DFT results

[r²SCAN+rVV10] a-Si3N4 with 4.3 NH2/nm² and 4.3 NH/nm², W atom (bonded to 6 F, and to 2 N of the surface) of intact adsorbed WF6, adsorbed at a surface density of 0.86 × 10¹⁴ per cm² (remark: one small patch, and a learned potential made the glass; the surface is metastable, as it has a lower form; partly dissociated, with a bond stretched by over 18%): minimum W–F bond length = 1.86 Å, longest W–F bond = 2.27 Å, smallest r(W–N) to a substrate atom = 2.18 Å, d_max(W–N_surf) = 2.31 Å, vertical position with respect to the top non-H surface atom prior to adsorption = 0.7 Å
[r²SCAN+rVV10] hydroxylated α-Al2O3(0001), with 15.3 bridging OH per nm², W atom (bonded to 6 F, and to O of the surface) of intact adsorbed WF6, coverage 0.73 per nm² (remark: a bond of the surface opens): minimum W–F bond length = 1.84 Å, longest W–F bond = 1.93 Å, W(adsorbate)-O(surface) bond distance = 1.96 Å, vertical position with respect to the top non-H surface atom prior to adsorption = 2.4 Å